r2SCAN+rVV10 run on Ba3Pd (space group Imm2) finished: Ba 5d partial density of states at the Fermi level per eV per Ba atom = 0.64, Pd 4d partial density of states at the Fermi level per eV per Pd atom = 0.050
r²SCAN run on URuSi (space group Pnma) finished: U 6d partial density of states at the Fermi level per eV per U atom = 0.29, U 5f partial density of states at the Fermi level per eV per U atom = 1.31, Ru 4d partial density of states at the Fermi level per eV per Ru atom = 0.37, Si 3p partial density of states at the Fermi level per eV per Si atom = 0.21
r²SCAN run on BaScPd (space group P4/nmm) finished: Ba 5d partial density of states at the Fermi level per eV per Ba atom = 0.67, Sc 3d partial density of states at the Fermi level per eV per Sc atom = 0.87, Pd 4d partial density of states at the Fermi level per eV per Pd atom = 0.094
r²SCAN run on MnSc4Zn (space group No. 2) finished: Sc 3d partial density of states at the Fermi level per eV per Sc atom = 0.95, Mn 3d partial density of states at the Fermi level per eV per Mn atom = 0.50, Zn 3d partial density of states at the Fermi level per eV per Zn atom = 0.016
r²SCAN run on NRhSc3 (space group No. 63) finished: Sc 3d partial density of states at the Fermi level per eV per Sc atom = 0.51, Rh 4d partial density of states at the Fermi level per eV per Rh atom = 0.13, N 2p partial density of states at the Fermi level per eV per N atom = 0.027
r2SCAN+U run on CuFe4MnO8 (space group No. 216) finished: Cu 3d partial density of states at the Fermi level per eV per Cu atom = 0.42, Mn 3d partial density of states at the Fermi level per eV per Mn atom = 0.032, Fe 3d partial density of states at the Fermi level per eV per Fe atom = 0.015, O 2p partial density of states at the Fermi level per eV per O atom = 0.061
r2SCAN+rVV10 run on CaFeSi (space group No. 67) finished: Ca 3d partial density of states at the Fermi level per eV per Ca atom = 0.082, Fe 3d partial density of states at the Fermi level per eV per Fe atom = 0.13, Si 3p partial density of states at the Fermi level per eV per Si atom = 0.041
r²SCAN run on La2NiSi (space group No. 160) finished: La 5d partial density of states at the Fermi level per eV per La atom = 0.36, La 4f partial density of states at the Fermi level per eV per La atom = 0.036, Ni 3d partial density of states at the Fermi level per eV per Ni atom = 0.17, Si 3p partial density of states at the Fermi level per eV per Si atom = 0.20